DFT results

formula, space group, system, functional, result
Cs₂Zn₃S₄, Ibam, -, DFT-r2SCAN, lattice parameter a 5.830 angstrom; lattice constant b 11.35 angstrom; unit-cell parameter c 14.01 angstrom
GaAlS₃, P1, -, DFT-r2SCAN, lattice parameter a 3.623 angstrom; lattice constant b 6.996 angstrom; unit-cell parameter c 7.935 angstrom
rock-salt barium monoxide, -, "Rb_Ba, 1 out of 27", DFT-r2SCAN, lattice parameter a 5.541 angstrom; average distance from the dopant site to its 6 nearest neighbors 2.945 angstrom; volumetric strain based on volume per atom -0.151 %
NbIr, P4/mmm, "Gd substituting for Nb, 1 in 16", DFT-PBEsol, lattice parameter a 2.862 angstrom; unit-cell parameter c 3.853 angstrom; average distance from the dopant site to its 12 nearest neighbors 2.907 angstrom; volumetric strain based on volume per atom 1.481 %
ZrAgZn₂, Fm3̄m, "Al_Zn, 1 out of 16", DFT-r2SCAN, lattice parameter a 6.438 angstrom; average distance from the dopant site to its 8 nearest neighbors 2.815 angstrom; volumetric strain based on volume per atom 0.480 %
Y₂MnGa₈, Cmmm, "Sr_Y, 1 out of 6", DFT-PBEsol, lattice parameter a 5.952 angstrom; lattice constant b 5.961 angstrom; unit-cell parameter c 11.15 angstrom; average distance from the dopant site to its 12 nearest neighbors 3.021 angstrom; volumetric strain based on volume per atom 1.783 %
kesterite Cu₂ZnGeTe₄, -, "Ta_Cu (site 2 of 2), 1 out of 8", DFT-r2SCAN, lattice parameter a 6.088 angstrom; unit-cell parameter c 12.14 angstrom; average distance from the dopant site to its 4 nearest neighbors 2.638 angstrom; volumetric strain based on volume per atom 3.428 %
HfTi4N5, Immm, -, DFT-r2SCAN, lattice parameter a 3.045 angstrom; lattice constant b 4.308 angstrom; unit-cell parameter c 15.22 angstrom; mass density 7.316 g/cm³; mean nearest-neighbour (NN) spacing 2.128 angstrom; shortest interatomic contact 2.110 angstrom
Ti₂Au₃, P4/nmm, -, DFT-PBEsol, lattice parameter a 3.369 angstrom; unit-cell parameter c 14.49 angstrom; mass density 13.87 g/cm³; mean nearest-neighbour (NN) spacing 2.752 angstrom; shortest interatomic contact 2.734 angstrom
Fe₃Pd₅, Cmmm, -, DFT-r2SCAN, lattice parameter a 7.604 angstrom; lattice constant b 7.789 angstrom; unit-cell parameter c 3.804 angstrom
CaMgGe, P4/nmm, -, DFT-HSE06, lattice parameter a 4.409 angstrom; unit-cell parameter c 7.351 angstrom; mass density 3.184 g/cm³; mean nearest-neighbour (NN) spacing 2.894 angstrom; mean bond length at the Ge site for 9-fold coordination 3.019 angstrom
Ba₃HfTi₂O₉, P3̄m1, "Ni_Ti, 1 out of 4", DFT-r2SCAN, lattice parameter a 5.696 angstrom; unit-cell parameter c 6.983 angstrom; average distance from the dopant site to its 6 nearest neighbors 1.942 angstrom; volumetric strain based on volume per atom -1.774 %
ScCo₂ZnGe₂, P3̄m1, "Ga_Zn, 1 out of 6", DFT-r2SCAN, lattice parameter a 3.970 angstrom; unit-cell parameter c 6.295 angstrom; average distance from the dopant site to its 14 nearest neighbors 2.683 angstrom; volumetric strain based on volume per atom 0.216 %
Ag3Zn3Al, P63/m, -, DFT-r2SCAN, lattice parameter a 7.486 angstrom; unit-cell parameter c 4.477 angstrom
LuBiO₄, P2/c, -, DFT-PBEsol, lattice parameter a 5.175 angstrom; lattice constant b 5.390 angstrom; unit-cell parameter c 5.386 angstrom; mass density 9.907 g/cm³; mean nearest-neighbour (NN) spacing 2.096 angstrom; conventional unit-cell parameter β 91.64 °
ZrSn₂Se₆, P3̄m1, "P_Se (site 3 of 3), 1 out of 24", r²SCAN+D3(BJ), lattice parameter a 3.801 angstrom; unit-cell parameter c 18.66 angstrom; average distance from the dopant site to its 3 nearest neighbors 2.624 angstrom; volumetric strain based on volume per atom -0.648 %